DFT results

HSE06 predicts that an oxygen self-interstitial (O_i) in hafnia (HfO2) (Pca21) (charge +1, spin 1/2, about C1 symmetry, nucleus: O with 4 Hf at 2.13 to 2.30 Å, 2.54 Å from the atom with the most spin) (remark: this charge is never the stable one; the electron may be partly the host's own) has an a_iso(¹⁷O) of -3.60 MHz, a uniaxial hyperfine constant b of the oxygen-17 nucleus (A∥ = a + 2b) of -2.81 MHz, a CQ(¹⁷O) of -1.28 MHz, a quadrupolar asymmetry parameter ηQ of 0.55, a local spin population from Voronoi analysis of 0.014 electrons and a PAW-sphere s spin population of the atom of 0.001 electrons.
DD-PBE0 on HSE06 geometries gives an interstitial gold atom (Au_i) in α-quartz silicon dioxide (charge 0, spin 1/2, about C1 symmetry, nucleus: O with 2 Si at 1.62 to 1.70 Å, 2.58 Å from the atom with the most spin) (remark: this charge is never the stable one) an a_iso(¹⁷O) of -82.6 MHz, a uniaxial hyperfine constant b of the oxygen-17 nucleus (A∥ = a + 2b) of -24.9 MHz, a CQ(¹⁷O) of -4.96 MHz and a local spin population from Voronoi analysis of 0.150 electrons.